Calculated properties

tetragonal GaAgSiSe4 [I-4]; r2SCAN+rVV10 and r2SCAN; longitudinal piezoelectric e constant maximised over direction 0.16 C/m²; largest longitudinal piezoelectric charge coefficient 2.8 pC/N; maximum shear piezoelectric coefficient d 6.0 pC/N; magnitude of the hydrostatic piezoelectric coefficient dh 0.0 pC/N; longitudinal piezoelectric g constant maximised over direction 33.2 mV m/N; square of the maximum thickness-mode electromechanical coupling factor 0.4 %
tetragonal Mg2RuO4 (magnesium ruthenium oxide) [P4122]; r2SCAN and PBEsol+U; longitudinal piezoelectric e constant maximised over direction 0.00 C/m²; largest longitudinal piezoelectric charge coefficient 0.0 pC/N; maximum shear piezoelectric coefficient d 0.3 pC/N; magnitude of the hydrostatic piezoelectric coefficient dh 0.0 pC/N; longitudinal piezoelectric g constant maximised over direction 0.0 mV m/N; square of the maximum thickness-mode electromechanical coupling factor 0.0 %
rhombohedral Mg2ZnMoO6 (magnesium zinc molybdenum oxide) [R3]; r²SCAN; longitudinal piezoelectric e constant maximised over direction 2.81 C/m²; largest longitudinal piezoelectric charge coefficient 21.7 pC/N; maximum shear piezoelectric coefficient d 26.3 pC/N; magnitude of the hydrostatic piezoelectric coefficient dh 28.6 pC/N; longitudinal piezoelectric g constant maximised over direction 98.9 mV m/N; square of the maximum thickness-mode electromechanical coupling factor 29.5 %
monoclinic CsVO5Se [P21]; r²SCAN; longitudinal piezoelectric e constant maximised over direction 0.10 C/m²; magnitude of the hydrostatic piezoelectric coefficient dh 0.6 pC/N; square of the maximum thickness-mode electromechanical coupling factor 0.3 %; largest thickness-shear coupling k² 0.5 %; largest effective e31 of a substrate-clamped film 0.13 C/m²; max. energy harvesting FoM 0.24 GPa
monoclinic TlBSe3 [Cc]; r²SCAN; longitudinal piezoelectric e constant maximised over direction 0.59 C/m²; largest longitudinal piezoelectric charge coefficient 38.9 pC/N; maximum shear piezoelectric coefficient d 66.9 pC/N; magnitude of the hydrostatic piezoelectric coefficient dh 8.4 pC/N; longitudinal piezoelectric g constant maximised over direction 187 mV m/N; square of the maximum thickness-mode electromechanical coupling factor 6.2 %
monoclinic Ga8O18B4 [Cm]; r²SCAN; longitudinal piezoelectric e constant maximised over direction 0.44 C/m²; largest longitudinal piezoelectric charge coefficient 2.7 pC/N; maximum shear piezoelectric coefficient d 3.1 pC/N; magnitude of the hydrostatic piezoelectric coefficient dh 1.2 pC/N; longitudinal piezoelectric g constant maximised over direction 36.7 mV m/N; square of the maximum thickness-mode electromechanical coupling factor 1.2 %
hexagonal CuLa3GeS7 [P63]; r²SCAN; longitudinal piezoelectric e constant maximised over direction 0.67 C/m²; largest longitudinal piezoelectric charge coefficient 14.1 pC/N; maximum shear piezoelectric coefficient d 17.4 pC/N; magnitude of the hydrostatic piezoelectric coefficient dh 0.1 pC/N; longitudinal piezoelectric g constant maximised over direction 85.1 mV m/N; square of the maximum thickness-mode electromechanical coupling factor 3.1 %
triclinic Bi7Ta3O18 (bismuth tantalum oxide) [P1]; r²SCAN; longitudinal piezoelectric e constant maximised over direction 0.87 C/m²; largest longitudinal piezoelectric charge coefficient 11.7 pC/N; maximum shear piezoelectric coefficient d 26.4 pC/N; longitudinal piezoelectric g constant maximised over direction 19.4 mV m/N; square of the maximum thickness-mode electromechanical coupling factor 0.4 %; largest effective e31 of a substrate-clamped film 1.46 C/m²
rhombohedral MgSc2SnO6 (magnesium scandium tin oxide) [R3]; r²SCAN; longitudinal piezoelectric e constant maximised over direction 0.35 C/m²; largest longitudinal piezoelectric charge coefficient 1.0 pC/N; maximum shear piezoelectric coefficient d 2.4 pC/N; magnitude of the hydrostatic piezoelectric coefficient dh 2.0 pC/N; longitudinal piezoelectric g constant maximised over direction 8.4 mV m/N; square of the maximum thickness-mode electromechanical coupling factor 0.4 %
rhombohedral CBBF [R32]; r²SCAN; longitudinal piezoelectric e constant maximised over direction 0.01 C/m²; largest longitudinal piezoelectric charge coefficient 0.1 pC/N; maximum shear piezoelectric coefficient d 1.0 pC/N; magnitude of the hydrostatic piezoelectric coefficient dh 0.0 pC/N; longitudinal piezoelectric g constant maximised over direction 2.5 mV m/N; square of the maximum thickness-mode electromechanical coupling factor 0.0 %
triclinic Sr4Sn4O11 (strontium tin oxide) [P1]; r²SCAN; longitudinal piezoelectric e constant maximised over direction 2.95 C/m²; largest longitudinal piezoelectric charge coefficient 26.7 pC/N; maximum shear piezoelectric coefficient d 38.2 pC/N; magnitude of the hydrostatic piezoelectric coefficient dh 21.8 pC/N; longitudinal piezoelectric g constant maximised over direction 80.0 mV m/N; square of the maximum thickness-mode electromechanical coupling factor 20.9 %
Hf2TiPt4Sb4 [I-42m]; r²SCAN; longitudinal piezoelectric e constant maximised over direction 0.07 C/m²; largest longitudinal piezoelectric charge coefficient 0.6 pC/N; maximum shear piezoelectric coefficient d 1.4 pC/N; magnitude of the hydrostatic piezoelectric coefficient dh 0.0 pC/N; longitudinal piezoelectric g constant maximised over direction 3.5 mV m/N; square of the maximum thickness-mode electromechanical coupling factor 0.0 %
orthorhombic Ca2InGaO5 (calcium indium gallium oxide) [Cmc21]; r²SCAN; longitudinal piezoelectric e constant maximised over direction 0.68 C/m²; largest longitudinal piezoelectric charge coefficient 5.8 pC/N; maximum shear piezoelectric coefficient d 7.7 pC/N; magnitude of the hydrostatic piezoelectric coefficient dh 3.3 pC/N; longitudinal piezoelectric g constant maximised over direction 53.9 mV m/N; square of the maximum thickness-mode electromechanical coupling factor 2.6 %
alpha-gallium phosphate [P3121]; r²SCAN; longitudinal piezoelectric e constant maximised over direction 0.22 C/m²; largest longitudinal piezoelectric charge coefficient 4.9 pC/N; maximum shear piezoelectric coefficient d 9.9 pC/N; magnitude of the hydrostatic piezoelectric coefficient dh 0.0 pC/N; longitudinal piezoelectric g constant maximised over direction 94.3 mV m/N; square of the maximum thickness-mode electromechanical coupling factor 1.5 %
monoclinic Ni2VO7P [Cm]; r2SCAN+U and HSE06; longitudinal piezoelectric e constant maximised over direction 1.42 C/m²; largest longitudinal piezoelectric charge coefficient 8.7 pC/N; maximum shear piezoelectric coefficient d 12.1 pC/N; magnitude of the hydrostatic piezoelectric coefficient dh 3.2 pC/N; longitudinal piezoelectric g constant maximised over direction 65.3 mV m/N; square of the maximum thickness-mode electromechanical coupling factor 6.9 %
tetragonal AgAuAl2Te4 (silver gold aluminum telluride) [I-42m]; r2SCAN+rVV10 and r2SCAN; longitudinal piezoelectric e constant maximised over direction 0.11 C/m²; magnitude of the hydrostatic piezoelectric coefficient dh 0.0 pC/N; square of the maximum thickness-mode electromechanical coupling factor 0.1 %; largest thickness-shear coupling k² 0.5 %; largest effective e31 of a substrate-clamped film 0.11 C/m²; max. energy harvesting FoM 0.13 GPa